Computed values

alpha-quartz silica in P3₂21, #154, Al_{Si}-C_{O} associate | HSE06 (remark: Al_Si–C_O(+3) may not be converged; shallow levels aren't counted) | maximum stable charge: 3 e
rhombohedral lanthanum aluminate, Sr_{La}-V_{Al} associate | HSE06 (remark: the host may rearrange around Sr_La–v_Al(+1); a lower state of Sr_La–v_Al(+1) may be missing; a level of Sr_La–v_Al may be missing; shallow levels aren't counted) | maximum stable charge: 1 e